Computed values

* reaction Al(N(CH3)2)(hfac)* → Al(N(CH3)2)* + hfac* on Al/Cu-terminated θ-CuAl2(101), hfac: hexafluoroacetylacetonate: r²SCAN+rVV10//rev-vdW-DF2 (remark: the same calculation in rev-vdW-DF2 missed its lab check; the surface itself rearranges; a much lower path may exist; DFT didn't follow the whole path) barrier height from the adsorbed reactant to the transition state 1.85 eV
* elementary step MoO2Br2* → MoO2Br* + Br* on Al-covered Mo(321) with 5.4 preadsorbed Al atoms per nm², 1.11 nm² of surface per periodic cell: RPBE//rev-vdW-DF2 (remark: it may split as it lands) barrier height from the adsorbed reactant to the transition state 0.45 eV
* reaction Ni(CH2CHCH2)(Cp)* → Ni(CH2CHCH)(Cp)* + H* on Al/Ni-terminated NiAl(110) precovered with 10.7 H per nm², 0.94 nm² of surface per periodic cell: r²SCAN+rVV10//rev-vdW-DF2 (remark: the same calculation in rev-vdW-DF2 missed its lab check on clean surfaces' barriers; the barrier may be too high, as the path starts above the reactants' lowest state) barrier height from the adsorbed reactant to the transition state 1.32 eV, transition-state energy relative to the gas-phase reactant 0.71 eV, change in transition-state energy from the clean surface, with both energies relative to the gas 0.48 eV
* reaction Ni(tmeda)Cl2* → NiCl2* + tmeda* on Ni/Si-terminated NiSi(111) precovered with 3.9 I per nm², 1.54 nm² cell, tmeda: tetramethylethylenediamine: optB88-vdW//rev-vdW-DF2 (remark: the same calculation in rev-vdW-DF2 missed its lab check on clean surfaces' barriers; the path may rise further; only an estimate, as no saddle converged) barrier height from the adsorbed reactant to the transition state 0.37 eV
* reaction SiH3N(CH3)2* → N(CH3)2* + SiH3* on Si-terminated PtSi(011) (axes b < a < c) precovered with 15.8 Si per nm², 1.58 nm² of surface per periodic cell: optB88-vdW//rev-vdW-DF2 (remark: the same calculation in rev-vdW-DF2 missed its lab check on clean surfaces' barriers; the surface itself rearranges; the search may have missed a lower arrangement of the layer; DFT didn't follow the whole path) barrier height from the adsorbed reactant to the transition state 0.29 eV, transition-state energy relative to the gas-phase reactant -0.91 eV, change in transition-state energy from the clean surface, with both energies relative to the gas 0.00 eV
* the reaction RuCl* → Ru* + Cl* on Al/Ru-terminated RuAl(110): optB88-vdW//rev-vdW-DF2 (remark: the same calculation in rev-vdW-DF2 missed its lab check) barrier height from the adsorbed reactant to the transition state 0.55 eV
* fragmentation of adsorbed TiBr4 into adsorbed TiBr3 and one bromine adatom on the Si-terminated (111) face of C54 TiSi2 precovered with iodine at an areal density of 5.9 atoms/nm², 1.36 nm² of surface per periodic cell: r²SCAN+rVV10//rev-vdW-DF2 (remark: the same calculation in rev-vdW-DF2 missed its lab check on clean surfaces' barriers; the layer has a lower arrangement that the search missed; the layer rearranges into a higher form than its reference, and a lower one may exist; only an estimate, as no saddle converged) barrier height from the adsorbed reactant to the transition state 0.30 eV
* the reaction HCHO* → HCO* + H* on Ru(0001) precovered with 1.9 (MeCp) per nm², 1.59 nm² cell: r²SCAN+rVV10//rev-vdW-DF2 (remark: the same calculation in rev-vdW-DF2 missed its lab check on clean surfaces' barriers) barrier height from the adsorbed reactant to the transition state 0.19 eV
* reaction Co(acac)2* → Co(CH3C(O)CHC(CH2)O)(acac)* + H* on Al/Co-terminated CoAl(110), acac: acetylacetonate: rev-vdW-DF2 (remark: this method missed its lab check; the program warned about an electronic state) barrier height from the adsorbed reactant to the transition state 0.57 eV
* reaction SiCl4* → SiCl3* + Cl* on Si-terminated IrSi(011) (axes b < a < c) precovered with 2.5 CH2CHCH2 per nm², 1.57 nm² of surface per periodic cell: optB88-vdW//rev-vdW-DF2 (remark: the same calculation in rev-vdW-DF2 missed its lab check on clean surfaces' barriers; the barrier may be too high, as the path starts above the reactants' lowest state) barrier height from the adsorbed reactant to the transition state 1.09 eV, transition-state energy relative to the gas-phase reactant 0.55 eV, change in transition-state energy from the clean surface, with both energies relative to the gas 0.21 eV
* oxygen loss from adsorbed HCOOH (HCOOH* → CHOH* + O*) on the Ir(211) slab carrying 1.6 preadsorbed C5H4Me groups per nm², 1.82 nm² of surface per periodic cell: rev-vdW-DF2 (remark: this method missed its lab check on clean surfaces' barriers) barrier height from the adsorbed reactant to the transition state 0.55 eV, transition-state energy relative to the separately adsorbed products 1.22 eV
* the reaction SiFI3* → SiFI2* + I* on Mo/Si-terminated tetragonal MoSi2(110): optB88-vdW//rev-vdW-DF2 (remark: the same calculation in rev-vdW-DF2 missed its lab check; it probably has a faster way to split) barrier height from the adsorbed reactant to the transition state 0.32 eV, transition-state energy relative to the gas-phase reactant -2.82 eV
* splitting of surface-bound SiH3N(CH3)2 into surface-bound SiH2N(CH3)2 and H on the Co/Si-terminated (100) face of CoSi already carrying 3.4 CH2CHCH2 adsorbates per square nanometer, 1.17 nm² of surface per periodic cell: rev-vdW-DF2 (remark: this method missed its lab check on clean surfaces' barriers; an adsorbed state may be short-lived; it may split as it lands; the barrier may be too high, as the path starts above the reactants' lowest state; the layer rearranges into a higher form than its reference, and a lower one may exist) barrier height from the adsorbed reactant to the transition state 0.34 eV
* reaction Al(C2H5)(acac)* → Al(acac)* + C2H5* on Al/Cu-terminated η2-CuAl(001) (axes b < c < a), acac: acetylacetonate: r²SCAN+rVV10//rev-vdW-DF2 (remark: the same calculation in rev-vdW-DF2 missed its lab check; the barrier may be too low, as DFT didn't follow the whole path; a much lower path may exist) barrier height from the adsorbed reactant to the transition state 1.78 eV
* Mo(HCl)(NH2)Cl4* → Mo(NH2)Cl4* + HCl* on the Mo/N-terminated β-Mo2N(001) surface: RPBE//rev-vdW-DF2 barrier height from the adsorbed reactant to the transition state 0.00 eV
* the reaction CH3CHCH2* → CH3CHCH* + H* on Si-terminated Mo5Si3(110): optB88-vdW//rev-vdW-DF2 (remark: the same calculation in rev-vdW-DF2 missed its lab check) barrier height from the adsorbed reactant to the transition state 0.82 eV, transition-state energy relative to the gas-phase reactant -0.57 eV
* reaction Rh(EtCp)(CO)2* → Rh(CO)2* + (EtCp)* on Rh(111) precovered with 1.3 (EtCp) per nm², 1.57 nm² of surface per periodic cell: rev-vdW-DF2 (remark: this method missed its lab check on clean surfaces' barriers; only an estimate, as no saddle converged) barrier height from the adsorbed reactant to the transition state 0.97 eV, transition-state energy relative to the gas-phase reactant -2.47 eV
* SiHCl3* → SiHCl2* + Cl* step on Si-terminated CoSi2(111) at an N,N'-diisopropylacetamidinate (iPr-amd) precoverage of 1.3 nm⁻², 1.49 nm² cell, iPr-amd: N,N'-diisopropylacetamidinate: RPBE//rev-vdW-DF2 (remark: the reactant is unbound in this method, so this means little) barrier height from the adsorbed reactant to the transition state 2.12 eV
* H2O(ads) → OH(ads) + H(ads) on Al-terminated Ni2Al3(10-11): RPBE//rev-vdW-DF2 barrier height from the adsorbed reactant to the transition state 0.30 eV, transition-state energy relative to the gas-phase reactant -0.12 eV
* SiHCl2–H bond-breaking step SiH2Cl2* → SiHCl2* + H* on Si-terminated t-WSi2(112) with 9.6 CO nm⁻² preadsorbed, 1.24 nm² of surface per periodic cell: optB88-vdW//rev-vdW-DF2 (remark: the same calculation in rev-vdW-DF2 missed its lab check on clean surfaces' barriers; the surface itself rearranges; the layer rearranges into a lower form than its reference; the layer has a lower arrangement that the search missed; counts from the reactant's rearranged layer; the top may be too high, as its layer is in a higher form than the reactant's; the search may have missed a lower arrangement of the layer; may include a further rebuilding of the surface; the layer is metastable; only an estimate, as no saddle converged) barrier height from the adsorbed reactant to the transition state 2.06 eV
* dissociation of Ta(CH3O)(NH3)* into Ta(CH3O)(NH2)* and H* on N-terminated ε-TaN(10-11): RPBE//rev-vdW-DF2 barrier height from the adsorbed reactant to the transition state 0.64 eV
* CHCCH2O(ads) → CHCCHO(ads) + H(ads) on the Co(0001) surface: rev-vdW-DF2 (remark: this method missed its lab check) barrier height from the adsorbed reactant to the transition state 0.59 eV
* reaction Si3H8* → SiH3SiH2* + SiH3* on Ni-terminated δ-Ni2Si(100) (axes b < a < c) precovered with 5.7 CO per nm², 1.05 nm² of surface per periodic cell: rev-vdW-DF2 (remark: this method missed its lab check on clean surfaces' barriers; the layer rearranges into a higher form than its reference, and a lower one may exist; it may split as it lands; the barrier may be too high, as the path starts above the reactants' lowest state) barrier height from the adsorbed reactant to the transition state 0.91 eV
* reaction Hf(CH3O)(MeCp)2(NH2)* → Hf(CH3O)(MeCp)2* + NH2* on Hf/N-terminated HfN(100): rev-vdW-DF2 (remark: this method missed its lab check) barrier height from the adsorbed reactant to the transition state 0.79 eV